Calculated properties

When polar orthorhombic (Pca21) ZrO2 with Ga on 6.25% of the cation sites, Sc on 6.25% of the cation sites and compensating vacancies on 3.12% of the O sites (stress-free, one quasi-random Zr28Ga2Sc2O62 cell, single domain, axis 1 the long one and 3 along the polarization as counted from fluorite) is calculated with DFT-PBEsol (remark: not checked against measurements; the polar phase is strongly distorted), the e31 piezoelectric coefficient is -1.38 C/m², the e32 piezoelectric coefficient is -2.89 C/m², the e15 piezoelectric coefficient is -0.13 C/m² and the e24 piezoelectric coefficient is 1.01 C/m².
We ran DFT-PBEsol on Hf₀.₅Zr₀.₅O₂ (polar orthorhombic Pca2₁) doped with Y on 6.25% of the cation sublattice and charge-balanced by vacancies on 1.56% of O sites ((001) film with εxx = εyy = -3% in the film plane, one quasirandom Hf₁₅Zr₁₅Y₂O₆₃ supercell, monodomain, index 1 for the long axis, index 3 for the polarization direction relative to fluorite) (remark: not checked against measurements) and found that its e31 piezoelectric coefficient is -0.25 C/m², its e32 piezoelectric coefficient is -1.77 C/m², its e15 piezoelectric coefficient is 0.10 C/m² and its e24 piezoelectric coefficient is 0.91 C/m².
We ran DFT-PBEsol on Hf₀.₅Zr₀.₅O₂ (polar orthorhombic Pca2₁) doped with Ca on 3.12% of the cation sublattice and charge-balanced by vacancies on 1.56% of O sites ((001) film with εxx = εyy = -2% in the film plane, one quasirandom Zr₁₆Hf₁₅CaO₆₃ supercell, monodomain, index 1 for the long axis, index 3 for the polarization direction relative to fluorite) (remark: not checked against measurements) and found that its e31 piezoelectric coefficient is -0.47 C/m², its e32 piezoelectric coefficient is -1.64 C/m², its e15 piezoelectric coefficient is 0.01 C/m² and its e24 piezoelectric coefficient is 0.82 C/m².
We ran DFT-r2SCAN on ZrO₂ (polar orthorhombic Pca2₁) doped with Ga on 6.25% of the cation sublattice and charge-balanced by vacancies on 1.56% of O sites ((111) film with εxx = εyy = -1% in the film plane, one quasirandom Zr₃₀Ga₂O₆₃ supercell, monodomain, index 1 for the long axis, index 3 for the polarization direction relative to fluorite) (remark: not checked against measurements; the polar phase is strongly distorted) and found that its e31 piezoelectric coefficient is -0.65 C/m², its e32 piezoelectric coefficient is -2.01 C/m², its e15 piezoelectric coefficient is -0.10 C/m² and its e24 piezoelectric coefficient is 1.41 C/m².
We ran DFT-PBEsol on polar orthorhombic (Pca21) ZrO2 with La on 6.25% of the cation sites and compensating vacancies on 1.56% of the O sites ((001) film at -3% biaxial strain, one quasi-random Zr30La2O63 cell, single domain, axis 1 the long one and 3 along the polarization as counted from fluorite) (remark: not checked against measurements) and found that its e31 piezoelectric coefficient is -0.33 C/m², its e32 piezoelectric coefficient is -1.78 C/m², its e15 piezoelectric coefficient is 0.05 C/m² and its e24 piezoelectric coefficient is 0.86 C/m².
When Hf₀.₅Zr₀.₅O₂ (polar orthorhombic Pca2₁) doped with Ba on 3.12% of the cation sublattice and charge-balanced by vacancies on 1.56% of O sites ((001) film with εxx = εyy = -2% in the film plane, one quasirandom Zr₁₆Hf₁₅BaO₆₃ supercell, monodomain, index 1 for the long axis, index 3 for the polarization direction relative to fluorite) is calculated with DFT-PBEsol (remark: not checked against measurements), the e31 piezoelectric coefficient is -0.81 C/m², the e32 piezoelectric coefficient is -1.76 C/m², the e15 piezoelectric coefficient is -0.05 C/m² and the e24 piezoelectric coefficient is 0.77 C/m².
We ran DFT-HSE06 on Hf₀.₅Zr₀.₅O₂ (polar orthorhombic Pca2₁) doped with Er on 18.8% of the cation sublattice and charge-balanced by vacancies on 4.69% of O sites (zero external stress, one Hf₁₃Zr₁₃Er₆O₆₁ SQS supercell, one domain, index 1 for the long axis and 3 for the polar axis, pointing along P relative to fluorite) (remark: not checked against measurements; the polar phase is strongly distorted; a more distorted form of the stress-free polar phase is lower) and found that its e31 piezoelectric coefficient is -0.28 C/m², its e32 piezoelectric coefficient is -0.72 C/m², its e15 piezoelectric coefficient is 0.07 C/m² and its e24 piezoelectric coefficient is 0.65 C/m².
We ran DFT-HSE06 on polar orthorhombic (Pca21) ZrO2 with Y on 6.25% of the cation sites, Ga on 6.25% of the cation sites and compensating vacancies on 3.12% of the O sites (stress-free, one quasi-random Zr28Y2Ga2O62 cell, single domain, axis 1 the long one and 3 along the polarization as counted from fluorite) (remark: not checked against measurements; the polar phase is strongly distorted) and found that its e31 piezoelectric coefficient is -0.49 C/m², its e32 piezoelectric coefficient is -1.31 C/m², its e15 piezoelectric coefficient is -0.04 C/m² and its e24 piezoelectric coefficient is 0.75 C/m².
When HfO₂ (polar orthorhombic Pca2₁) doped with Er on 18.8% of the cation sublattice and charge-balanced by vacancies on 4.69% of O sites (zero external stress, one Hf₂₆Er₆O₆₁ SQS supercell, one domain, index 1 for the long axis and 3 for the polar axis, pointing along P relative to fluorite) is calculated with DFT-PBEsol (remark: not checked against measurements; the polar phase is strongly distorted), the e31 piezoelectric coefficient is 1.62 C/m², the e32 piezoelectric coefficient is 0.43 C/m², the e15 piezoelectric coefficient is 0.39 C/m² and the e24 piezoelectric coefficient is 0.76 C/m².
We ran DFT-PBEsol on polar orthorhombic (Pca21) Hf0.5Zr0.5O2 with Ga on 6.25% of the cation sites and compensating vacancies on 1.56% of the O sites ((001) film at -3% biaxial strain, one quasi-random Hf15Zr15Ga2O63 cell, single domain, axis 1 the long one and 3 along the polarization as counted from fluorite) (remark: not checked against measurements) and found that its e31 piezoelectric coefficient is 0.17 C/m², its e32 piezoelectric coefficient is -1.78 C/m², its e15 piezoelectric coefficient is 0.16 C/m² and its e24 piezoelectric coefficient is 1.08 C/m².
When Hf₀.₅Zr₀.₅O₂ (polar orthorhombic Pca2₁) doped with Y on 18.8% of the cation sublattice and charge-balanced by vacancies on 4.69% of O sites (zero external stress, one Hf₁₃Zr₁₃Y₆O₆₁ SQS supercell, one domain, index 1 for the long axis and 3 for the polar axis, pointing along P relative to fluorite) is calculated with r²SCAN+rVV10 (remark: not checked against measurements; the polar phase is strongly distorted; a more distorted form of the stress-free polar phase is lower), the e31 piezoelectric coefficient is 0.06 C/m², the e32 piezoelectric coefficient is -0.79 C/m², the e15 piezoelectric coefficient is 0.10 C/m² and the e24 piezoelectric coefficient is 0.70 C/m².
We ran DFT-PBEsol on polar orthorhombic (Pca21) ZrO2 with Y on 6.25% of the cation sites, Si on 3.12% of the cation sites and compensating vacancies on 1.56% of the O sites (stress-free, one quasi-random Zr29Y2SiO63 cell, single domain, axis 1 the long one and 3 along the polarization as counted from fluorite) (remark: not checked against measurements) and found that its e31 piezoelectric coefficient is -0.45 C/m², its e32 piezoelectric coefficient is -1.09 C/m², its e15 piezoelectric coefficient is 0.09 C/m² and its e24 piezoelectric coefficient is 0.86 C/m².
We ran DFT-PBEsol on wurtzite ZnO with Sc on 4.17% of the cation sites and compensating vacancies on 2.08% of the cation sites (stress-free, one quasi-random Zn45Sc2O48 cell, single domain) (remark: not checked against measurements) and found that its e31 piezoelectric coefficient is -0.53 C/m², its e15 piezoelectric coefficient is -0.47 C/m² and its e31,f is -1.61 C/m².
When ZrO₂ (polar orthorhombic Pca2₁) doped with Y on 6.25% of the cation sublattice and charge-balanced by vacancies on 1.56% of O sites ((001) film with εxx = εyy = -2% in the film plane, one quasirandom Zr₃₀Y₂O₆₃ supercell, monodomain, index 1 for the long axis, index 3 for the polarization direction relative to fluorite) is calculated with DFT-r2SCAN (remark: not checked against measurements), the e31 piezoelectric coefficient is -0.55 C/m², the e32 piezoelectric coefficient is -1.85 C/m², the e15 piezoelectric coefficient is 0.00 C/m² and the e24 piezoelectric coefficient is 0.84 C/m².
When wurtzite AlN with 16.7% Ca and 16.7% Si on the cation sublattice ((0001) growth plane, -2% biaxial strain, one quasi-random Al₃₂Ca₈Si₈N₄₈ simulation cell, free of domain walls) is calculated with DFT-r2SCAN (remark: not checked against measurements), the e31 piezoelectric coefficient is -0.82 C/m², the e15 piezoelectric coefficient is -0.49 C/m² and the e31,f is -0.91 C/m².
When wurtzite-structure Al₀.₇₅Sc₀.₂₅N with 6.25% cation-site occupancy by silicon and 2.08% charge-compensating metal-site vacancies ((0001) growth plane, +3% biaxial strain, one quasi-random Al₃₂Sc₁₂Si₃N₄₈ simulation cell, free of domain walls) is calculated with DFT-r2SCAN (remark: not checked against measurements), the e31 piezoelectric coefficient is -0.43 C/m², the e15 piezoelectric coefficient is -0.05 C/m² and the e31,f is -2.47 C/m².
When ZrO₂ (polar orthorhombic Pca2₁) doped with Y on 12.5% of the cation sublattice and charge-balanced by vacancies on 3.12% of O sites ((111) film with εxx = εyy = +2% in the film plane, one quasirandom Zr₂₈Y₄O₆₂ supercell, monodomain, index 1 for the long axis, index 3 for the polarization direction relative to fluorite) is calculated with DFT-r2SCAN (remark: not checked against measurements; the polar phase is strongly distorted; a more distorted form of the stress-free polar phase is lower), the e31 piezoelectric coefficient is -1.57 C/m², the e32 piezoelectric coefficient is -1.98 C/m², the e15 piezoelectric coefficient is -0.06 C/m² and the e24 piezoelectric coefficient is 0.93 C/m².
We ran DFT-PBEsol on HfO₂ (polar orthorhombic Pca2₁) doped with Ca on 3.12% of the cation sublattice and charge-balanced by vacancies on 1.56% of O sites ((111) film with εxx = εyy = +3% in the film plane, one quasirandom Hf₃₁CaO₆₃ supercell, monodomain, index 1 for the long axis, index 3 for the polarization direction relative to fluorite) (remark: not checked against measurements) and found that its e31 piezoelectric coefficient is -2.74 C/m², its e32 piezoelectric coefficient is -1.93 C/m², its e15 piezoelectric coefficient is -0.44 C/m² and its e24 piezoelectric coefficient is 0.80 C/m².
We ran DFT-PBEsol on B-substituted wurtzite AlN (16.7% cation-site substitution) ((0001) growth plane, -1% biaxial strain, one quasi-random Al₄₀B₈N₄₈ simulation cell, free of domain walls) (remark: not checked against measurements) and found that its e31 piezoelectric coefficient is -0.61 C/m², its e15 piezoelectric coefficient is -0.32 C/m² and its e31,f is -0.92 C/m².
We ran DFT (LDA) on polar orthorhombic (Pca21) ZrO2 with Mg on 3.12% of the cation sites and compensating vacancies on 1.56% of the O sites ((001) film at -2% biaxial strain, one quasi-random Zr31MgO63 cell, single domain, axis 1 the long one and 3 along the polarization as counted from fluorite) (remark: not checked against measurements) and found that its e31 piezoelectric coefficient is -0.11 C/m², its e32 piezoelectric coefficient is -1.87 C/m², its e15 piezoelectric coefficient is 0.05 C/m² and its e24 piezoelectric coefficient is 0.96 C/m².
When wurtzite-structure Al₀.₇₅Sc₀.₂₅N with 12.5% cation-site occupancy by titanium and 4.17% charge-compensating metal-site vacancies (0 GPa, Al₂₈Sc₁₂Ti₆N₄₈ quasirandom supercell, single configuration, one polar domain) is calculated with r²SCAN+rVV10 (remark: not checked against measurements), the e31 piezoelectric coefficient is -0.66 C/m², the e15 piezoelectric coefficient is -0.15 C/m² and the e31,f is -3.75 C/m².
When Hf₀.₅Zr₀.₅O₂ (polar orthorhombic Pca2₁) doped with Ba on 6.25% of the cation sublattice and charge-balanced by vacancies on 3.12% of O sites ((111) film with εxx = εyy = +2% in the film plane, one quasirandom Hf₁₅Zr₁₅Ba₂O₆₂ supercell, monodomain, index 1 for the long axis, index 3 for the polarization direction relative to fluorite) is calculated with DFT-PBEsol (remark: not checked against measurements; the polar phase is strongly distorted), the e31 piezoelectric coefficient is -2.02 C/m², the e32 piezoelectric coefficient is -2.27 C/m², the e15 piezoelectric coefficient is -0.37 C/m² and the e24 piezoelectric coefficient is 0.46 C/m².
When Y,Ge-codoped polar orthorhombic (Pca2_1) Hf₀.₅Zr₀.₅O₂ with Y on 6.25% and Ge on 3.12% of the cation sites and compensating vacancies on 1.56% of the O sites (zero external stress, one Zr₁₅Hf₁₄Y₂GeO₆₃ SQS supercell, one domain, index 1 for the long axis and 3 for the polar axis, pointing along P relative to fluorite) is calculated with DFT-HSE06 (remark: not checked against measurements), the e31 piezoelectric coefficient is -1.42 C/m², the e32 piezoelectric coefficient is -1.22 C/m², the e15 piezoelectric coefficient is -0.13 C/m² and the e24 piezoelectric coefficient is 0.60 C/m².
We ran DFT-r2SCAN on HfO₂ (polar orthorhombic Pca2₁) doped with Gd on 6.25% of the cation sublattice and charge-balanced by vacancies on 1.56% of O sites ((001) film with εxx = εyy = -3% in the film plane, one quasirandom Hf₃₀Gd₂O₆₃ supercell, monodomain, index 1 for the long axis, index 3 for the polarization direction relative to fluorite) (remark: not checked against measurements) and found that its e31 piezoelectric coefficient is -0.62 C/m², its e32 piezoelectric coefficient is -1.59 C/m², its e15 piezoelectric coefficient is 0.05 C/m² and its e24 piezoelectric coefficient is 0.81 C/m².
When polar orthorhombic (Pca21) HfO₂ ((101)-oriented film, ε = +3% (biaxial), monodomain, x1 along the long cell axis, x3 along P referenced to fluorite) is calculated with DFT-r2SCAN (remark: not checked against measurements), the e31 piezoelectric coefficient is -5.99 C/m², the e32 piezoelectric coefficient is -3.41 C/m², the e15 piezoelectric coefficient is -0.88 C/m² and the e24 piezoelectric coefficient is 0.52 C/m².
We ran r²SCAN+rVV10 on wurtzite Zn0.67Mg0.33O with Sn on 2.08% of the cation sites and compensating vacancies on 2.08% of the cation sites (stress-free, one quasi-random Zn30Mg16SnO48 cell, single domain) (remark: not checked against measurements; linear only in small strains) and found that its e31 piezoelectric coefficient is -0.56 C/m², its e15 piezoelectric coefficient is -0.42 C/m² and its e31,f is -2.79 C/m².
We ran DFT-HSE06 on Sc-substituted wurtzite AlN (45.8% cation-site substitution) (0 GPa, Al₂₆Sc₂₂N₄₈ quasirandom supercell, single configuration, one polar domain) and found that its e31 piezoelectric coefficient is -0.82 C/m², its e15 piezoelectric coefficient is -0.16 C/m² and its e31,f is -4.09 C/m².
When Hf₀.₅Zr₀.₅O₂ (polar orthorhombic Pca2₁) doped with Be on 3.12% of the cation sublattice and charge-balanced by vacancies on 1.56% of O sites ((001) film with εxx = εyy = -2% in the film plane, one quasirandom Zr₁₆Hf₁₅BeO₆₃ supercell, monodomain, index 1 for the long axis, index 3 for the polarization direction relative to fluorite) is calculated with DFT-PBEsol (remark: not checked against measurements), the e31 piezoelectric coefficient is -0.80 C/m², the e32 piezoelectric coefficient is -1.73 C/m², the e15 piezoelectric coefficient is -0.06 C/m² and the e24 piezoelectric coefficient is 0.84 C/m².
When wurtzite AlN with La on 33.3% of the cation sites ((0001) film at -3% biaxial strain, one quasi-random Al32La16N48 cell, single domain) is calculated with r²SCAN+rVV10 (remark: not checked against measurements), the e31 piezoelectric coefficient is -0.91 C/m², the e15 piezoelectric coefficient is -0.93 C/m² and the e31,f is -1.06 C/m².
When B-substituted wurtzite GaN (16.7% cation-site substitution) ((0001) growth plane, +1% biaxial strain, one quasi-random Ga₄₀B₈N₄₈ simulation cell, free of domain walls) is calculated with DFT-PBEsol (remark: not checked against measurements; linear only in small strains), the e31 piezoelectric coefficient is -0.18 C/m², the e15 piezoelectric coefficient is -0.11 C/m² and the e31,f is -0.24 C/m².
We ran DFT (LDA) on wurtzite-structure Al₀.₆₇Sc₀.₃₃N with 12.5% cation-site occupancy by hafnium and 4.17% charge-compensating metal-site vacancies (0 GPa, Al₂₄Sc₁₆Hf₆N₄₈ quasirandom supercell, single configuration, one polar domain) (remark: not checked against measurements) and found that its e31 piezoelectric coefficient is -0.91 C/m², its e15 piezoelectric coefficient is -0.10 C/m² and its e31,f is -5.33 C/m².
When ZrO₂ (polar orthorhombic Pca2₁) doped with Gd on 6.25% of the cation sublattice and charge-balanced by vacancies on 1.56% of O sites ((111) film with εxx = εyy = +2% in the film plane, one quasirandom Zr₃₀Gd₂O₆₃ supercell, monodomain, index 1 for the long axis, index 3 for the polarization direction relative to fluorite) is calculated with DFT-r2SCAN (remark: not checked against measurements), the e31 piezoelectric coefficient is -2.14 C/m², the e32 piezoelectric coefficient is -1.98 C/m², the e15 piezoelectric coefficient is -0.19 C/m² and the e24 piezoelectric coefficient is 0.92 C/m².